Simulation summary

According to r2SCAN ΔSCF, an In atom (neighbours O at 2.02, 2.06, 2.08 and 2.09 Å; nearest metal Ga at 3.24 Å) in amorphous mixed oxide of indium, gallium and zinc in the atomic proportions 4:1:1 (no defects, quench #4) (remark: not checked against measurements; a learned potential made the glass) has a ΔEB(In 3d) with respect to the pristine-film In average of 0.39 eV.